First-principles data

According to r2SCAN, the Nb₃Ru₂O₁₀(103) surface (space group P4₂/mnm, no. 136) has a work function of 5.28 eV.
At the r2SCAN level, the HgCu₁₂Sr₅Si₆Se₂₄(001) surface (space group C2, no. 5) shows a work function of 4.31 eV.
According to r2SCAN, the ZrCaSb₂(100) surface (space group Fd-3m, no. 227) has a work function of 4.19 eV.
According to r2SCAN, the Ir₃Rh₂NiTa₂(111) surface (space group P-4m2, no. 115) (spin polarization neglected) has a work function of 4.63 eV.
According to r²SCAN+rVV10, the (10-14) surface of Al3C (space group R-3m) has a work function of 4.03 eV.
According to LDA, the AlNiO₂(01-15) surface (space group R-3m, no. 166) (spin polarization neglected) has a work function of 4.96 eV.
At the r2SCAN level, the (112) surface of MnNiSi (space group Pnma) shows a work function of 4.69 eV.
At the r²SCAN+rVV10 level, the ZnSbSe₂S(0001) surface (space group P-3m1, no. 164) shows a work function of 6.34 eV.
According to r2SCAN, the (11-20) surface of MnCo2Si2 (space group P-3m1) has a work function of 4.62 eV.
According to PBEsol, the Al₉Co₂La(10-11) surface (space group P6/mmm, no. 191) (spin polarization neglected) has a work function of 3.83 eV.
According to PBEsol, the Hf₇N(11-22) surface (space group P6₃/mmc, no. 194) has a work function of 3.30 eV.
According to r2SCAN, the (010) surface of ScGe2 (space group Cmcm) has a work function of 4.89 eV.
According to r²SCAN+rVV10, the Ba₂O(100) surface (space group Ibam, no. 72) has a work function of 2.52 eV.
According to r2SCAN, the (2-1-12) surface of CaTi6C3O6 (space group P-31m) has a work function of 3.50 eV.
At the r²SCAN+rVV10 level, the Ga₂Pd₄RhGe(120) surface (space group Pbam, no. 55) shows a work function of 4.68 eV.
According to r²SCAN+rVV10, the Tc₂VSb(311) surface (space group Fm-3m, no. 225) has a work function of 4.24 eV.